Ti2CO [I41/amd], substitutional silicon impurity at the carbon site (Si_C), 1 in 8 | OFR2 (remark: doubtful: it includes the strain energy of another functional's geometry) | substitution energy 4.3 eV
yttrium scandium nitride (YSc4N5) [R-3m], substitutional oxygen impurity at the nitrogen site (O_N) (site 1 of 3), 1 in 15 | r2SCAN (remark: doubtful) | substitution energy -3.2 eV
cadmium mercury sulfide (Cd2HgS3) [P1], substitutional copper impurity at the cadmium site (Cu_Cd) (site 2 of 3), 1 in 12 | PBEsol | substitution energy 1.4 eV
calcium silver rhodium hydride (CaAgRhH6) [F-43m], substitutional manganese impurity at the rhodium site (Mn_Rh), 1 in 4 | PBEsol | substitution energy 2.2 eV